{"compound": "fluorine-terminated m-HfO2(-111) with a F surface density of 18.3 nm⁻²", "system": "ligand transfer F* + AlCl(CH3)2 → CH3* + AlFCl(CH3), which hands CH3 to a top Hf atom (originally bonded to 5 F and 3 O), 1.31 nm² surface cell", "method": "HSE06-D3(BJ)//r2SCAN+rVV10", "remark": "r2SCAN+rVV10 missed its lab check on barriers; a higher saddle may lie on the way; other bonds change too; the barrier may be largely the molecule's release from another site; the starting site has a lower form; the surface is metastable, as it has a lower form", "activation barrier (from the adsorbed state) [eV]": 1.10, "transition-state energy (relative to the separated reactants) [eV]": -0.48, "reverse barrier (from the adsorbed products) [eV]": 0.72, "overall barrier (largest rise from any state to a later one, desorption included) [eV]": 1.89}
{"compound": "gaseous Ru(C4H6)(CO)3⁺", "system": "doublet, cation of: (butadiene)tricarbonylruthenium", "method": "ωB97X-D3(BJ)", "highest Hirshfeld spin population on one carbonyl ligand": 0.07}
{"compound": "gaseous trimethoxy(phenyl)silane (SiPh(OMe)3)", "system": "C atom (bonded to 3 H and O; one of 3 alike), isolated molecule", "method": "PBEsol ΔSCF on r2SCAN+rVV10 geometries", "core-level C 1s binding energy (from the vacuum level, calibrated to one measured line) [eV]": 292.07, "core-level C 1s binding-energy shift (relative to C bonded to 4 H in gaseous CH4) [eV]": 1.23}
{"compound": "3-atom Cu nucleus on a substrate-free MoS2 monolayer with one S vacancy for every 16 top S sites", "system": "no reaction with the surface", "method": "rev-vdW-DF2", "remark": "the same calculation in r2SCAN+rVV10 missed its lab check", "energy of the heaped or upright form less the flat-lying form [eV]": -0.06}